| compound | symmetry | method | ρλ along the worst axis [×10⁻¹⁶ Ω m²] |
|---|---|---|---|
| Cu₄AlSi | Cmcm, #63 | r2SCAN meta-GGA | 14.9 |